Calculated properties

With hybrid DFT (HSE06), we obtain for H2 O4 P1 Tl1 in P1̄, #2 a theoretical direct gap Eg^dir of 5.38 eV, a theoretical band gap with SOC of 5.13 eV and a theoretical direct band gap with SOC of 5.15 eV.

With r2SCAN+rVV10, we obtain for Cu1 Ra1 Se3 Y1 in Cmcm, #63 a theoretical direct gap Eg^dir of 1.46 eV and a theoretical band gap with SOC of 1.19 eV.